First-principles data

Compound & Symmetry & Functional & Rigidity modulus [GPa] & E [GPa] \\
\hline
orthorhombic Pb$_{5}$ZrTi$_{4}$O$_{15}$ (PZT 20/80) & No. 35 & r2SCAN+rVV10 & 56 & 144 \\